DFT results

r²SCAN run on V5InC2 [No. 71] finished: formation energy = -0.4 eV per atom
HSE06 run on Pt2Si [No. 139] (remark: doubtful: it includes the strain energy of another functional's geometry) finished: formation energy = -0.9 eV per atom; vs expt.: formation enthalpy = -213 kJ/mol, or -0.737 eV/atom (298 K)
MACE-MPA-0 (machine-learned potential) run on Bi2Au2Sn [No. 156] (remark: doubtful: it relaxed to a cell whose proportions differ from the given one's by over 8%) finished: formation energy = 0.0 eV per atom
PBEsol run on Ta6FeP2 [No. 189] finished: formation energy = -0.5 eV per atom
PBEsol run on stannite Cu2ZnGeSe4 [No. 121] finished: formation energy = -0.3 eV per atom
MACE-MPA-0 (machine-learned potential) run on Pb4SO7 [R3] finished: formation energy = -0.8 eV per atom; vs expt.: Pb4SO7 (phase not stated): formation enthalpy = -388.8 kcal/mol (298 K)
MS1 run on Zr2NiSi2 [No. 71] (remark: doubtful: it includes the strain energy of another functional's geometry) finished: formation energy = -0.8 eV per atom
HSE06 run on Co7Ni2 [No. 162] finished: formation energy = -0.2 eV per atom
MACE-MPA-0 (machine-learned potential) run on Sc4AsTe2Se [I4/mmm] finished: formation energy = -1.3 eV per atom
PBEsol run on Hg2CdSn2S5 [No. 160] finished: formation energy = -0.3 eV per atom
PET-OMat-S (machine-learned potential) run on GeBi2Se4 [No. 166] finished: formation energy = -0.1 eV per atom
rSCAN run on Li2CuSbS4 [Pc] (remark: doubtful: it includes the strain energy of another functional's geometry) finished: formation energy = -0.8 eV per atom
HSE06+D3(BJ) run on Ti2WS2Se4 [No. 156] (remark: doubtful: it includes the strain energy of another functional's geometry) finished: formation energy = -1.0 eV per atom
SOGGA run on Hf2HgC [No. 63] (remark: doubtful: it includes the strain energy of another functional's geometry) finished: formation energy = -0.7 eV per atom
PBEsol run on MgCu2In2S5 [No. 9] finished: formation energy = -0.7 eV per atom
MACE-MPA-0 (machine-learned potential) run on Cd3Zn2SSe4 [R3m] finished: formation energy = -0.7 eV per atom